Simulation summary

crystal & symmetry & case & functional & volume [A^3/atom] \\
\hline
Mg3AlN3 & P4/mmm & - & HSE06 & 11.9 \\
ordered Cd0.5Hg0.5Sn0.5Si0.5Bi2 & I-4 & - & PBEsol & 35.4 \\
Li3ReO4 & I-42m & - & HSE06 & 10.9 \\
Sr4CdSnP2As2 & Pm & - & MACE-MPA-0 (machine-learned potential) & 30.4 \\
ordered Ba0.5Sr0.5 & Fd-3m & - & LDA & 50.6 \\
ordered Ga0.2In0.8P0.4As0.6 & Imm2 & under biaxial strain of +2% in the (001) plane & LDA & 25.8 \\
In3Al2AsSb4 & R3m & at 1 GPa & PET-MAD-S 1.6+D3(BJ) (machine-learned potential) & 30.2 \\
ordered CdS0.4Se0.6 & R3m & under biaxial strain of +1% in the (0001) plane & HSE06 & 27.9 \\